Computed values

bare Co(0001), surface Co atom (bonded to 9 Co, and to Si of the adsorbate; level with the adsorbate-free surface's top heavy atom) beside reacted SiMe3(NHSiMe3) (split into C5H16NSi2 (on Co) and CH3 (on Co)), coverage 0.68 per nm²; RPBE ΔSCF on r2SCAN+rVV10 geometries (remark: its lab check passed, but had no case like this; its calibration, in a metal, may not carry over; other products may be lower; about the mean of a spin-split line); Co 2p3/2 BE (vs. E_F, one-point calibration to experiment) 778.26 eV